HfPdGe2 in P4/mmm
functional: N12
density of states within about 0.2 eV of the Fermi level: 0.497 states/eV per atom
mean Fermi velocity: 5.682 10⁵ m/s

fluorite-type CoSi2 in Fm-3m, +2.25% shear strain between [110] and [001]
functional: r²SCAN
density of states within about 0.2 eV of the Fermi level: 0.327 states/eV per atom
mean Fermi velocity: 7.732 10⁵ m/s
energy relative to the unstrained cell: 2.083 meV/atom
shear stress: 2.399 GPa

VFe2Ni in P4/mmm, at 2.5 GPa
functional: GGA-PBEsol
remark: doubtful
density of states within about 0.2 eV of the Fermi level: 0.877 states/eV per atom
mean Fermi velocity: 2.864 10⁵ m/s
spin polarisation near the Fermi level: -17.50 %
largest spin moment on one atom: 1.582 μB

HfAgGa2 in P4/mmm, on the lattice of NbAgGa2
functional: LDA
density of states within about 0.2 eV of the Fermi level: 0.303 states/eV per atom

Zr2TiCu in P4_2/mmc
functional: HSE
density of states within about 0.2 eV of the Fermi level: 0.710 states/eV per atom

Al in P6/mmm
functional: r2SCAN+SOC
density of states within about 0.2 eV of the Fermi level: 0.396 states/eV per atom
mean Fermi velocity: 14.47 10⁵ m/s

Sr2Pd3 in Immm
functional: WC
density of states within about 0.2 eV of the Fermi level: 0.363 states/eV per atom

Nb2TaRh in P4/mmm
functional: r²SCAN
density of states within about 0.2 eV of the Fermi level: 0.861 states/eV per atom
mean Fermi velocity: 3.866 10⁵ m/s
Drude plasma energy (mean over directions): 5.265 eV
Drude plasma energy (in the basal plane): 5.556 eV
Drude plasma energy (along c): 4.630 eV
resistivity times mean free path, ρλ (mean over directions): 8.710 10⁻¹⁶ Ω m²

TaPd in P4/nmm, -3% biaxial strain in the (001) plane
functional: r2SCAN+rVV10
density of states within about 0.2 eV of the Fermi level: 0.486 states/eV per atom
energy relative to the unstrained cell: 27.58 meV/atom
mean in-plane stress, positive in tension: -8.425 GPa

Mn3Pb in Fm-3m, on the lattice of Mn3Ge
functional: HSE
density of states within about 0.2 eV of the Fermi level: 0.527 states/eV per atom
spin polarisation near the Fermi level: -61.45 %
largest spin moment on one atom: 4.227 μB

RhPtNiAl3 in P3m1
functional: r²SCAN
density of states within about 0.2 eV of the Fermi level: 0.495 states/eV per atom
Drude plasma energy (mean over directions): 6.327 eV
Drude plasma energy (in the basal plane): 6.292 eV
Drude plasma energy (along c): 6.398 eV
resistivity times mean free path, ρλ (mean over directions): 8.739 10⁻¹⁶ Ω m²
resistivity times mean free path, ρλ (in the basal plane): 8.891 10⁻¹⁶ Ω m²

YHf2B6 in P6/mmm, on the lattice of ScHf2B6
functional: LDA
density of states within about 0.2 eV of the Fermi level: 0.144 states/eV per atom

Zr2MoPd in P4/mmm, on the lattice of Ta2MoPd
functional: PBEsol+SOC
density of states within about 0.2 eV of the Fermi level: 0.594 states/eV per atom
mean Fermi velocity: 3.541 10⁵ m/s

CaPdAg4 in F-43m, -0.5% biaxial strain in the (111) plane
functional: SCAN
density of states within about 0.2 eV of the Fermi level: 0.258 states/eV per atom

HfCuRhIn in F-43m
functional: GGA-PBEsol
density of states within about 0.2 eV of the Fermi level: 0.603 states/eV per atom
mean Fermi velocity: 4.228 10⁵ m/s
shear modulus (Hill average): 44.18 GPa
Young's modulus (Hill average): 121.6 GPa
elastic constant C11: 191.2 GPa
elastic constant C12: 149.1 GPa

Ti4AuAg in P4/mmm
functional: r2SCAN+SOC
density of states within about 0.2 eV of the Fermi level: 0.479 states/eV per atom